{"compound": "Al4Ga2N5As", "space_group": "Cm", "system": "S-on-N substitution (site 2 of 5), 1 in 10", "method": "r2SCAN+D3(BJ)", "N(E) within ~0.4 eV of EF [states/eV per atom]": 0.117}
{"compound": "Mn8Ta3Ti", "space_group": "P3m1", "system": "neutral Mn vacancy (site 1 of 4), 36-atom cell", "method": "DFT (PBEsol)", "N(E) within ~0.4 eV of EF [states/eV per atom]": 1.329, "maximum site-projected spin moment [Bohr magnetons]": 0.000}